First-principles data

[PBEsol + Landauer transport] Cl in the Σ11 (113) symmetric grain boundary with a [11̄0] tilt axis in bcc W, interstitial impurity, 3.0 impurity atoms per nm² (remark: the same calculation in r2SCAN missed its lab check on pure metals' clean boundaries; the solute changed the boundary's structure; the functionals differ widely on the added resistance; may not be converged): solute-induced increase in specific grain boundary resistance = 0.41 fΩ m², resistance-area product = 1.65 fΩ m², average electron reflection coefficient = 60.8 %, ballistic Landauer conductance per unit area = 0.3681 ×10¹⁵ S/m²
[PBEsol + Landauer transport] substitutional Mn on the Al site of the Σ9(221)[11̄0] symmetric tilt grain boundary in CsCl-type RuAl, 1.25 solute atoms/nm² (remark: the same calculation in r2SCAN missed its lab check on pure metals' clean boundaries; the solute hardly binds there; the solute's site lies off the boundary plane; what a magnetic solute adds depends strongly on the functional; may not be converged): solute-induced increase in specific grain boundary resistance = 0.1 fΩ m², resistance-area product = 0.919 fΩ m², average electron reflection coefficient = 55.9 %, ballistic Landauer conductance per unit area = 0.6078 ×10¹⁵ S/m²
[LAK + Landauer transport] titanium at a coherent Σ3 (111)[11̄0] twin boundary in face-centered cubic aluminum, dopant on Al site, 2.89 dopant atoms/nm² (remark: the same calculation in r2SCAN missed its lab check on pure metals' clean boundaries; the solute hardly binds there; the solute's site lies off the boundary plane; may not be converged): solute-induced increase in specific grain boundary resistance = 0.334 fΩ m², resistance-area product = 0.468 fΩ m², average electron reflection coefficient = 39.1 %, ballistic Landauer conductance per unit area = 0.8354 ×10¹⁵ S/m²
[r2SCAN + Landauer transport] Mn at the Σ7 (0001) twist grain boundary in hcp Ru, substituting for Ru, 0.75 solute atoms per nm² (remark: this method missed its lab check on pure metals' clean boundaries; what a magnetic solute adds depends strongly on the functional; may not be converged): solute-induced increase in specific grain boundary resistance = 0.030 fΩ m², resistance-area product = 0.657 fΩ m², average electron reflection coefficient = 52.5 %, ballistic Landauer conductance per unit area = 0.8000 ×10¹⁵ S/m²
[LAK + Landauer transport] H at the Σ19 (331)[11̄0] symmetric tilt CSL boundary in fcc Cu, interstitial impurity, 0.9 impurity atoms per nm² (remark: the same calculation in r2SCAN missed its lab check on pure metals' clean boundaries; may not be converged): solute-induced increase in specific grain boundary resistance = 0.017 fΩ m², resistance-area product = 0.281 fΩ m², average electron reflection coefficient = 24.5 %, ballistic Landauer conductance per unit area = 0.8719 ×10¹⁵ S/m²
[r2SCAN + Landauer transport] symmetric Σ5 [001] tilt grain boundary on the (210) plane of CsCl-type NiAl containing Co in place of Al, 1.36 solute atoms/nm² (remark: this method missed its lab check on pure metals' clean boundaries; what a magnetic solute adds depends strongly on the functional; the functionals differ on the solute's moment; may not be converged): solute-induced increase in specific grain boundary resistance = 0.071 fΩ m², resistance-area product = 0.889 fΩ m², average electron reflection coefficient = 47.5 %, ballistic Landauer conductance per unit area = 0.5345 ×10¹⁵ S/m²
[LDA + Landauer transport] Mn at the Σ5 (001) twist grain boundary in fcc Ir, substituting for Ir, 1.35 solute atoms per nm² (remark: the same calculation in r2SCAN missed its lab check on pure metals' clean boundaries; what a magnetic solute adds depends strongly on the functional; may not be converged): solute-induced increase in specific grain boundary resistance = 0.049 fΩ m², resistance-area product = 0.647 fΩ m², average electron reflection coefficient = 57.0 %, ballistic Landauer conductance per unit area = 0.8815 ×10¹⁵ S/m²
[LAK + Landauer transport] fcc Rh Σ9 (114)[11̄0] symmetrical tilt grain boundary containing B, interstitial impurity, 3.26 impurity atoms per nm² (remark: the same calculation in r2SCAN missed its lab check on pure metals' clean boundaries; may not be converged): solute-induced increase in specific grain boundary resistance = 0.105 fΩ m², resistance-area product = 0.504 fΩ m², average electron reflection coefficient = 54.6 %, ballistic Landauer conductance per unit area = 1.084 ×10¹⁵ S/m²